DFT results

A sheet of InTe (indium monotelluride) (space group P6_3/mmc) (3 monolayers) was studied in PBE+D3, where its cleavage energy equals 0.3 J/m².

Within PBE+D3(BJ), a sheet of NbS2 (space group P-3m1) (4 layers) is found to have a cleavage energy of 0.6 J/m².

Within PBE+D3(BJ), a sheet of Ta2NiSe5 (space group Cmcm) (2 layers) is found to have a cleavage energy of 0.5 J/m².

Within DFT-LDA, a sheet of rhombohedral germanium selenide (5 monolayers) is found to have a cleavage energy of 1.1 J/m².

A sheet of 3R-molybdenum diselenide (1L nanosheet) was studied in PET-OMAD-S+D3(BJ) (machine-learned potential), where its cleavage energy equals 0.9 J/m².

Within PET-OMat-S+D3(BJ) (machine-learned potential), a sheet of beta-gallium selenide (space group P6_3/mmc) (1L nanosheet) is found to have a cleavage energy of 0.3 J/m².

A sheet of 1T-hafnium disulfide (3 monolayers) was studied in PBE+D3(BJ), where its cleavage energy equals 0.4 J/m².

Within r2SCAN+rVV10, a sheet of SiS2 (silicon disulfide) (space group P2_1/c) (2 monolayers) is found to have a cleavage energy of 0.2 J/m².